DFT-PBE gives tetragonal Co3 Fe1 Mn1 Ni3 (space group P4mm) (on the lattice of MnFePd3Ni3) a magnetic moment of 1.67 μB/atom.
PBE+D3(BJ) predicts that orthorhombic Ag1 As2 Cu1 Te2 (space group Pmn2_1) has a volume of 26.7 Å³/atom.
rev-vdW-DF2 gives MnNiSb2S6 (space group C2) a formation energy of -0.33 eV/atom.
SevenNet-0 (machine-learned potential) gives Ag a bulk modulus of 91 GPa. Measurements on it find a bulk modulus of 100.7 GPa (298 K, isothermal).
B3LYP gives LiI (space group Fm-3m) a calculated band gap of 5.74 eV. When it is measured, the band gap is 6.0 eV.
DFT-PBE gives InGaCuO4 (space group R3m) a density of 6.156 g/cm³, a mean distance to the nearest neighbour of 1.995 Å, a lattice constant a of 3.426 Å, a lattice constant c of 24.84 Å and a mean distance from the Cu site to its 4 nearest neighbours of 2.000 Å.
DFT-PBE gives α-NaS a density of 1.999 g/cm³, a mean distance to the nearest neighbour of 2.523 Å, a lattice constant a of 7.671 Å, a lattice constant c of 5.383 Å and a shortest distance from Na to another atom of 2.860 Å. In the lab, it shows a density of 2.01 g/cm³ (α, Na2O2 type) and a = 7.629, c = 5.394 Å (α, Na2O2 type, X-ray diffraction).
SevenNet-l3i5 (machine-learned potential) gives tetragonal Mn2Sb (space group P4/nmm) (-0.8% biaxial strain in the (001) plane) an energy relative to the unstrained cell of 1.251 meV/atom and a mean in-plane stress, positive in tension of -1.511 GPa.
BLYP gives monoclinic Ir1 Ni2 Pt1 Si4 (space group Pm) a formation energy of -0.42 eV/atom.
DFT-PBE gives tetragonal Pb3 Se2 Sn2 Te3 (space group I4mm) (at 4 GPa) a calculated band gap of 0.00 eV.
DFT-PBE gives orthorhombic ordered Sc0.75In0.25N (space group Cmmm) a volume of 11.9 Å³/atom.
DFT (r2SCAN) predicts that rhombohedral ordered Hg0.5Cd0.5Te (space group R3m) has a shear modulus (Hill average) of 13.87 GPa, a Young's modulus (Hill average) of 37.32 GPa, an elastic constant C11 of 63.14 GPa, an elastic constant C12 of 31.09 GPa and an elastic constant C13 of 26.71 GPa.